First-principles data

Crystal & Symmetry & Method & Remark & Energy of formation [eV per atom] & lab value \\
\hline
MgZn3S2Se2 & Pm & DFT-PBEsol & - & -0.85 & - \\
BeO & P42/mnm & hybrid DFT (HSE06) & doubtful: it includes the strain energy of another functional's geometry & -2.85 & BeO (bromellite, P63mc): formation enthalpy = -145.7 kcal/mol \\
orthorhombic Hf$_{3}$Ir$_{2}$Mo & Cmmm, #65 & hybrid DFT (HSE06) & - & -0.84 & - \\
monoclinic Ag$_{2}$LuSe$_{6}$Sr$_{2}$Y & Cm, #8 & r2SCAN+SOC & doubtful: it includes the strain energy of another functional's geometry & -1.73 & - \\